Computed values

Calculations on the neutral point defect Ta_i in TaTi5C5 (P-1, triclinic) (33-atom supercell, elemental reference states) with r2SCAN meta-GGA yield an E_f of 5.03 eV. With HSE06 hybrid DFT, we obtain for a (010) slab of Au2Ca3Sr4 (C2/m, monoclinic) (slab thickness = 6.2 Å) a calculated band gap E_g of 0.00 eV.